Calculated properties

r²SCAN gives Cu6Zn5Ge (P2/m) a bulk modulus of 130 GPa.

r2SCAN+U+rVV10 predicts that CeMnBr6 (P-31m) has a bulk modulus of 13 GPa.